Calculated properties

1. layered hexagonal (held flat) AlN with Zn on 12.5% of the cation sites and Si on 12.5% of the cation sites, stress-free, one quasi-random Al36Zn6Si6N48 cell: GGA-PBEsol (remark: not checked against measurements) cell parameter a 3.296 angstrom, cell parameter c 4.189 angstrom
2. orthorhombic Pca2_1 ZrO<sub>2</sub> with Y and Gd on 6.25% and 6.25% of the cation sites and compensating V_O on 3.12% of the O sites, cell and ions relaxed to zero stress, single Zr<sub>28</sub>Y<sub>2</sub>Gd<sub>2</sub>O<sub>62</sub> SQS cell: HSE (remark: not checked against measurements; a more distorted form of the stress-free polar phase is lower) cell parameter a 5.288 angstrom, b-axis length 5.103 angstrom, cell parameter c 5.157 angstrom
3. polar orthorhombic (Pca21) HfO2 with Y on 12.5% of the cation sites and compensating vacancies on 3.12% of the O sites, with the dopants filling adjacent cation planes in turn, normal to the polar phase's c axis, stress-free, Hf28Y4O62 cell: GGA-PBEsol (remark: not checked against measurements; a more distorted form of the stress-free polar phase is lower) cell parameter a 5.229 angstrom, b-axis length 5.064 angstrom, cell parameter c 5.093 angstrom
4. sphalerite-type Al<sub>0.83</sub>Sc<sub>0.17</sub>N in which compensating vacancies account for 4.17% of the cation positions and 4.17% of the N positions, cell and ions relaxed to zero stress, single Al<sub>38</sub>Sc<sub>8</sub>N<sub>46</sub> SQS cell: GGA-PBEsol cell parameter a 4.464 angstrom
5. polar orthorhombic (Pca21) ZrO2 with Bi on 12.5% of the cation sites and compensating vacancies on 3.12% of the O sites, stress-free, one quasi-random Zr28Bi4O62 cell: HSE (remark: not checked against measurements) cell parameter a 5.359 angstrom, b-axis length 5.111 angstrom, cell parameter c 5.140 angstrom
6. wurtzite GaN with 20.8% Sc on the cation sublattice, cell and ions relaxed to zero stress, single Ga<sub>38</sub>Sc<sub>10</sub>N<sub>48</sub> SQS cell: GGA-PBEsol cell parameter a 3.252 angstrom, cell parameter c 5.204 angstrom
7. perovskite-type SrTiO<sub>3</sub> incorporating 1 Al on the Ti sublattice and 1 H in the interstices per 8 formula units, most stable configuration found, fully relaxed, P1 symmetry, pseudocubic a ≤ b ≤ c: LDA (remark: not checked against measurements) lattice parameter along the a axis 3.827 angstrom, cell length b 3.854 angstrom, unit-cell edge length c 3.872 angstrom, volume per f.u. 57.10 Å^3, average inter-octahedral bond angle at the shared anions 170.7 degrees, maximum lattice angle deviation from 90° 0.2 degrees
8. nonpolar layered hexagonal AlN in which the layers are held flat and boron substitutes for 25% of all cations while occupying only alternate basal layers, relaxed lattice, Al<sub>36</sub>B<sub>12</sub>N<sub>48</sub> simulation cell: r²SCAN (remark: not checked against measurements) cell parameter a 3.259 angstrom, cell parameter c 4.032 angstrom
9. boron-doped GaN, hexagonal BN-like polymorph with planarity enforced, 16.7% cation-site doping, pinned to the wurtzite polymorph's (0001) surface mesh, biaxial in-plane strain of +2%, cation disorder from a single Ga<sub>40</sub>B<sub>8</sub>N<sub>48</sub> SQS: r²SCAN (remark: not checked against measurements) cell parameter a 3.138 angstrom, cell parameter c 5.173 angstrom
10. sphalerite-structure GaN:(Ca,Si) with 25 at.% Ca and 25 at.% Si relative to all cations, cell and ions relaxed to zero stress, single Ga<sub>24</sub>Ca<sub>12</sub>Si<sub>12</sub>N<sub>48</sub> SQS cell: r²SCAN (remark: not checked against measurements) cell parameter a 4.598 angstrom
11. yttrium-doped Al<sub>0.75</sub>Sc<sub>0.25</sub>N, hexagonal BN-like polymorph with planarity enforced, 8.33% cation-site doping, cell and ions relaxed to zero stress, single Al<sub>32</sub>Sc<sub>12</sub>Y<sub>4</sub>N<sub>48</sub> SQS cell: r2SCAN+rVV10 (remark: not checked against measurements) cell parameter a 3.454 angstrom, cell parameter c 4.343 angstrom
12. Al<sub>3</sub>Ta (space group I4/mmm), D0_22 structure: r²SCAN unit-cell edge length a 3.833 angstrom, cell parameter along the c axis 8.496 angstrom